Computed values

Q: What does rev-vdW-DF2 give for Cl on S's site in free-standing monolayer MoS2 (2H) under 2% biaxial tension (remark: a carrier spreads over the cell; such values missed their lab check)?
A: The (1+/0) level relative to the valence band maximum is 0.88 eV, the (1+/0) level's depth below the conduction band minimum is 0.43 eV and the ε(+1/0) vs. vacuum is -5.18 eV.

Q: What does r2SCAN give for an O vacancy in amorphous In-Ga oxide (In:Ga = 1:2) (remark: a learned potential made the glass; not checked against measurements)?
A: The sample-to-sample standard deviation of the long-range migration barrier out of the deepest site, charge state +2 is 0.36 eV.

Q: What does ωB97M-V/SMD//B3LYP-D4 give for the aqueous cleavage of the Ga-N bond of [Ga(OH)3-NH2]⁻ (a cluster model of GaN in an alkali) by HF2⁻ (3 further explicit waters, etchant at 1 mol/L, a path on which the metal first binds the new group) (remark: this method missed its lab check; continuum solvation is poor at so high a charge; includes the metal's uptake of water; the metal may hold too few waters)?
A: The electronic energy of the pre-reaction complex with respect to the separated reactants is -120.8 kJ mol⁻¹, the relative electronic energy of TS1 (Ga–F bond forming, separated reactants = 0) is -103.9 kJ mol⁻¹, the ΔE_elec (separated reactants → INT, bond intact, new metal-bound group other than H2O) is -128.7 kJ mol⁻¹, the electronic energy of the second transition state (Ga–N bond breaking) with respect to the isolated reactants is -99.3 kJ mol⁻¹ and the electronic energy of the post-reaction complex with respect to the separated reactants is -107.2 kJ mol⁻¹.

Task: estimate the rev-vdW-DF2 result for Zn in place of one Rh atom 0.7 Å below the stepped Rh(211) surface.
Answer: height of the zinc atom over the uppermost atoms of the pristine surface -0.53 angstrom, shift of Zn from its lattice site 0.21 angstrom, closest zinc–rhodium contact distance 2.64 angstrom, net Bader charge of Zn 0.40 e and max. host atom displacement 0.05 angstrom

Task: estimate the ωB97M-V//r2SCAN+rVV10 result for Zr(NEtMe)4 adsorbed on bare anatase TiO2(101) (molecular adsorbate, areal density 0.52 nm⁻²) (remark: not checked against measurements; partly dissociated, with a bond stretched by over 18%).
Answer: E_ad (negative values indicate attraction to the surface) -3.49 eV

Q: What does r2SCAN give for interstitial O in amorphous In-Ga-Zn-O with an In:Ga:Zn atomic ratio of 5:1:3 (charge -2, as an oxide ion, with O bonded to Ga at 1.92 Å, Zn at 2.15 Å, In at 2.23 Å, In at 2.38 Å) (remark: a learned potential made the glass)?
A: The ω_max of the defect (harmonic, host fixed) is 516 1/cm and the AIM charge q(O) of that atom is -1.33 e.

Q: What does RPBE//rev-vdW-DF2 give for CH2CH2OH on ethylbenzene-modified Ru(0001) (1.3 ethylbenzene molecules nm⁻²) (1.59 nm² cell, PhEt: ethylbenzene) (remark: the same calculation in rev-vdW-DF2 missed its lab check on clean surfaces)?
A: The formation energy referenced to gas-phase CH4, H2O and H2 is 2.82 eV.

Task: estimate the RPBE on rescaled r2SCAN geometries result for the C-C pair (interstitial C) in Ir (Fm-3m) (108-site supercell, 4.11 Å apart, sharing 1 host neighbour, each C beside 6 Ir) (remark: not checked against measurements).
Answer: binding energy E_b (positive values indicate an attractive interaction) -0.436 eV

Q: What does r2SCAN+rVV10 with HSE06 band edges give for molybdenum at the indium position (Mo(In)) in cubic indium phosphide (F-43m, cubic) (remark: less sure for a partly filled d or f shell; a charge may not be stable)?
A: The (0/1−) level relative to the valence band maximum is 1.41 eV and the (0/1−) level's depth below the conduction band minimum is 0.01 eV.

Task: estimate the ωB97M-V//ωB97X-D3(BJ) result for gaseous In(O)H (name: hydridooxoindium).
Answer: In-centred 5p character of the orbital holding the additional electron in the structurally relaxed anion 37 %, In-centred 5s character of the orbital holding the additional electron in the structurally relaxed anion 29 %, H-centred 1s character of the orbital holding the additional electron in the structurally relaxed anion 15 %, O-centred 2p character of the orbital holding the additional electron in the structurally relaxed anion 11 %, proportion of the added electron's orbital lying outside the occupied shells of the free atoms at the optimized anion geometry 7 % and RMS radius of the excess-electron orbital in the relaxed anion 2.1 angstrom

Q: What does r2SCAN ΔSCF on r2SCAN+rVV10 geometries give for a C atom (bonded to 2 H and 2 C; one of 2 alike) of intact adsorbed (benzene)(1,3-cyclohexadiene)ruthenium on pristine RuAl (110) facet (coverage = 1.00/nm2) (remark: not checked against measurements; partly dissociated, with a bond stretched by over 18%; at best metastable, as a reacted form is lower)?
A: The initial-state part of the C 1s shift (relative to C bonded to 2 H and 2 C in gaseous Ru(C6H6)(chd), after adding the adsorbate-free surface's work function) is 2.01 eV.

Task: estimate the LAK on r2SCAN geometries result for an O atom (bonded to 3 In and 1 Ga; 2.75 Å from the defect) at an O vacancy holding one H (charge +1; as H on metal; the missing O was bonded to 2 In, 1 Ga and 1 Zn; nearest metals Ga at 1.8 Å, In at 2.2 Å, In at 2.6 Å, Zn at 3.6 Å and Zn at 3.7 Å) in low-density non-crystalline InGaZnO4 (mass density 5.53 g/cm³) (remark: such values missed their lab check; a learned potential made the glass; includes a lasting rearrangement of the glass).
Answer: oxygen-17 quadrupolar coupling C_Q -2.43 MHz

Task: estimate the PBEsol + Boltzmann transport with a constant mean free path result for Ca3Ag8 (Im-3m) (r2SCAN structure) (remark: not checked against measurements).
Answer: transverse Lorentz-force magnetoresistance Δρ/ρ (mean over three axes, B × MFP = 100 T nm) 6.8 %, transverse Lorentz-force magnetoresistance Δρ/ρ (mean over three axes, B × MFP = 1000 T nm) 170 %, relative resistivity change from orbital motion in a longitudinal magnetic field, averaged over three axes at Bℓ = 100 T nm 3.6 % and relative resistivity change from orbital motion in a longitudinal magnetic field, averaged over three axes at Bℓ = 1000 T nm 42 %

Q: What does r2SCAN+rVV10 give for HfCl4 adsorbed on a full inhibitor layer of trichloro(propyl)silane (bound by Si(nPr)Cl3 + H* → SiC3H7Cl2* + HCl; 2.6 per nm²) on a-Si3N4 with 4.3 NH2/nm² and 4.3 NH/nm² (1.16 nm² surface unit cell) (remark: not checked against measurements; one patch of a glass that a learned potential made; the slab has a lower form)?
A: The molecular ΔE_ads (negative for binding) is -0.66 eV.

Task: estimate the r2SCAN on r2SCAN+rVV10 geometries result for a surface Hf atom (bonded to 6 O, and to F of the adsorbate; 1.5 Å below the adsorbate-free surface's top heavy atom; one of 2 alike) beside reacted F2 (split into 2 × F (on Hf)) on hydroxylated (-111) surface of monoclinic HfO2 with 2.3 terminal and 2.3 bridging OH groups per nm² (coverage = 0.76/nm2) (remark: other products may be lower).
Answer: Hf Bader charge (ground state) 2.68 e, Bader charge on Hf in the core-hole state, including the charge of the hole 2.85 e and full span of initial-state Hf 4f7/2 XPS shifts within the set of like atoms (highest − lowest) 0.16 eV

Q: What does RPBE//rev-vdW-DF2 give for CH3N(CH2)CH2C(CH2)O(a) → CH2C(CH2)O(a) + CH3NCH2(a) on the copper (111) surface?
A: The transition-state energy relative to the adsorbed reactant is 1.10 eV.

Q: What does HSE06 give for interstitial H in FeSi-type RuSi (P213)?
A: The nearest-neighbour H–Ru distance, charge state +1 is 1.80 angstrom and the nearest-neighbour H–Ru distance, charge state 0 is 1.80 angstrom.

Task: estimate the PBEsol result for polar orthorhombic (Pca21) ZrO2 with Sc on 12.5% of the cation sites and Ta on 12.5% of the cation sites (stress-free, one quasi-random Zr24Sc4Ta4O64 cell, uniform polarization reversal with the polar and spacer layers swapping roles) (remark: not checked against measurements; another path to the same state is lower).
Answer: ferroelectric switching barrier 81.4 meV per formula unit

Task: estimate the transition-state theory on rev-vdW-DF2//r2SCAN+rVV10 result for the reaction [C6H6N]* + HfCl4 → Cl* + [C6H6N]HfCl3 at a full inhibitor layer of aniline (bound by aniline → C6H6N* + ½ H2; 4.3 per nm²), less one molecule per cell, on NiAl(110) (clean surface) (0.92 nm² supercell, gas pressure 10 Pa) (remark: not checked against measurements; with estimated vibrations).
Answer: Arrhenius activation energy for desorption of the gaseous product at 250 °C 0.90 eV and log10 k in s⁻¹ for the product desorption step at 250 °C 9.2

Q: What does harmonic transition-state theory on optB88-vdW//rev-vdW-DF2 give for dissociation of adsorbed SiHF2 into SiHF* and F* on Si-terminated C54 TiSi2(111) (remark: the same calculation in rev-vdW-DF2 missed its lab check on barriers)?
A: The log10 of the rate constant of the forward reaction in s⁻¹ at 200 °C is 8.4, the log10 of the rate constant of the forward reaction in s⁻¹ at 300 °C is 9.1, the log10 of the rate constant of the forward reaction in s⁻¹ at 400 °C is 9.6 and the log10 of the reverse rate constant in s⁻¹ at 300 °C, per site at unit coverages is 10.8.

Task: estimate the r2SCAN+rVV10 result for lanthanum- and silicon-doped Pca2_1 Hf0.5Zr0.5O2 with the two dopants on 12.5% and 6.25% of the cation sites respectively and 3.12% of the O sites vacant for charge compensation (stress-free, one Hf13Zr13La4Si2O62 SQS, monodomain, 1 = long axis, 3 = polarization direction with fluorite as the nonpolar reference) (remark: not checked against measurements).
Answer: piezoelectric tensor element e31 -0.59 C/m2, piezoelectric tensor element e32 -0.99 C/m2, piezoelectric tensor element e15 -0.02 C/m2 and piezoelectric tensor element e24 0.45 C/m2

Task: estimate the RPBE-D3//r2SCAN+rVV10 result for AlMe3 adsorbed on fluorinated β-Ga2O3(010), with 2.9 terminal F and 8.7 bridging F per nm² (coverage 0.73 per nm², intact) (remark: not checked against measurements; partly dissociated, with a bond stretched by over 18%; the surface is metastable, as it has a lower form; at best metastable, as a reacted form is lower in r2SCAN+rVV10).
Answer: energy of adsorption from one-half of an isolated hexamethyldialuminum molecule -1.25 eV

Task: estimate the binary-encounter-Bethe (BEB) theory on Hartree-Fock orbitals with an ωB97M-V threshold result for gaseous SiH3(iBu) (name: isobutylsilane) (remark: not checked against measurements).
Answer: peak electron-impact total ionization cross section (TICS) 14.8 Å² and electron energy at the ionization cross section maximum 72 eV

Q: What does PBEsol ΔSCF on r2SCAN+rVV10 geometries give for a C atom (bonded to H and 2 C, and to Si of the surface) of intact adsorbed MgCp2 on bare NiSi (010) substrate (Pnma axes, b < a, c) (coverage = 0.89/nm2) (remark: its lab check passed, but had no case like this; the thin slab distorts; the surface is metastable, as it has a lower form; partly dissociated, with a bond stretched by over 18%; at best metastable, as a reacted form is lower)?
A: The C 1s core-level binding energy (CLBE, Fermi-level reference, aligned to one measured peak) is 284.45 eV.

Task: estimate the CCSD(T)//ωB97X-D3(BJ) result for the gas-phase dissociative electron attachment e⁻ + AlH(NEtMe) → AlH + NEtMe⁻ (remark: not checked against measurements).
Answer: E_th (thermochemical, 0 K) 1.84 eV

Q: What does optB88-vdW//rev-vdW-DF2 give for the cyclo[CH(SiH)CHCHCHCH](a) → cyclo[CH(Si)CHCHCHCH](a) + H(a) step on a CoSi2(111) slab with Si termination (remark: the same calculation in rev-vdW-DF2 missed its lab check)?
A: The transition-state energy relative to the adsorbed reactant is 0.92 eV.

Q: What does HISS give for a vacancy of Si in Si2N2O (Cmc21) (net spin 0 μB at charge -2 and 1 μB at charge -3, in a metastable form at charge -2) (remark: a lower electronic state was found; one vibration describes it poorly; such values missed their lab check)?
A: The Huang-Rhys parameter for charge state -2, from the relaxed geometry of charge state -3 is 39, the energy of the effective phonon mode at charge -2, 1D configuration coordinate for the -2/-3 transition is 60 meV, the Huang-Rhys parameter for charge state -3, from the relaxed geometry of charge state -2 is 170 and the energy of the effective phonon mode at charge -3, 1D configuration coordinate for the -2/-3 transition is 24 meV.

Task: estimate the r2SCAN+rVV10 result for the reaction B-N + HF → B-F + H-N of one molecule with one B-N bond in sp²-bonded amorphous phase of BN (for one 1.48 Å B–N bond chosen for its low-energy transition state, attacked B coordinated by 3 N, leaving N by 3 B, B–N–B angles 102° and 143° to that bond) (remark: the glass is a bond-switching model).
Answer: ΔE_ZPE (free gas + empty glass → pre-reactive complex) 0.07 eV

Task: estimate the RPBE//rev-vdW-DF2 result for atomic Cl adsorbed on Si-terminated ZrSi2(021) (axes c < a < b) (remark: the same calculation in rev-vdW-DF2 missed its lab check on binding energies).
Answer: harmonic-oscillator adsorption free energy at 10 Pa, 200 °C -2.42 eV, harmonic-oscillator adsorption free energy at 10 Pa, 300 °C -2.22 eV and harmonic-oscillator adsorption free energy at 10 Pa, 400 °C -2.01 eV

Task: estimate the r2SCAN result for a Zn atom (bonded to 4 O; 2.10 Å from the defect) at an O vacancy (charge +2; the missing O was bonded to 1 In, 1 Ga and 2 Zn; nearest metals Zn at 2.1 Å, In at 2.5 Å, Ga at 2.6 Å, Zn at 2.7 Å and Zn at 3.5 Å) in amorphous In-Ga-Zn oxide (In:Ga:Zn = 4:2:3) (remark: not checked against measurements; a learned potential made the glass; includes a lasting rearrangement of the glass; without the cell's charged background, about 0.2 eV higher per unit of positive charge; with the core hole its sign may differ).
Answer: initial-state Zn 1s core-level binding energy shift relative to the Zn average in the defect-free film 0.40 eV and initial-state Zn 1s core-level shift (CLS) from the same atom's binding energy in the pristine structure -0.12 eV

Q: What does ωB97X-D3(BJ) give for gaseous Rh(NH2)2Cl(CO)?
A: The molecular dipole moment is 4.98 D.

Q: What does transition-state theory on rev-vdW-DF2//r2SCAN+rVV10 give for H2 adsorbed on methylated amorphous SiO2 (a model of SiOCH), with 2.8 Si-CH3 and 1.4 OH per nm², carrying the product of O-H* + Ru(cymene)(chd) → O-Ru(cymene)(chd·H)* (1.45 nm² cell, gas at 10 Pa) (remark: not checked against measurements; one patch of a glass that a learned potential made; the slab may have a lower form)?
A: The log10 θ_mol,eq (fractional, non-reactive) at 250 °C is -7.8.